First-principles data

| Crystal | Symmetry | Case | Functional | Result |
|---|---|---|---|---|
| rutile SnO2 | P42/mnm | N on O's site next to Zn on Sn's site, charge +2, C1 symmetry | PBEsol at r2SCAN's lattice | ⟨d(N–O)⟩ over 2 O neighbors of the defect N 1.364 angstrom |
| ordered Hf$_{0.5}$Zr$_{0.5}$O$_2$ | No. 7 | N$_{O}$-Y$_{Hf}$, polar ortho. phase, Hf and Zr (001) planes stacked alternately, O site of coordination number 3, net charge +2, C1 defect symmetry | HSE06 at r2SCAN's lattice | ⟨d(N–O)⟩ over 2 O neighbors of the defect N 1.441 angstrom |
| polar orthorhombic HfO$_2$ | No. 29 | Al$_{Hf}$-N$_{O}$, q = +3, 3-coordinate O site, point group C1 | RPBE at r2SCAN's lattice | ⟨d(N–O)⟩ over 2 O neighbors of the defect N 1.360 angstrom; ⟨d(Al–O)⟩ over 3 O neighbors of the defect Al 1.829 angstrom |